Si•(O₂Si) dangling bond near the Si(001)/SiO2 boundary in interface model 2, 0.9 Å into the amorphous SiO2 from interface 1, total charge 0, reaction: Si• + H2 → Si-H + H by RPBE (remark: one path at one site in one model; the same calculation in HSE06 missed its lab check) → IS energy referenced to the separated reactants, neutral dangling bond and gas-phase H2 0.09 eV, ΔE_TS vs. DB⁰ + H2(g) 1.13 eV, total-energy change from separated reactants to separated products 1.04 eV
near-interface C dangling bond with three Si back-bonds at SiO2 on both polar faces of 4H-SiC, in model 4, 0.8 Å into the 4H-SiC from interface 2, the C face, (000-1), of 4H-SiC against SiO2, total charge 0, reaction: C• + H2 → C-H + H by r2SCAN+rVV10 (remark: one path at one site in one model; the same calculation in HSE06 missed its lab check) → IS energy referenced to the separated reactants, neutral dangling bond and gas-phase H2 0.07 eV, ΔE_TS vs. DB⁰ + H2(g) 0.48 eV, final-state energy relative to the isolated neutral dangling bond and gas-phase H2 0.17 eV, total-energy change from separated reactants to separated products 0.25 eV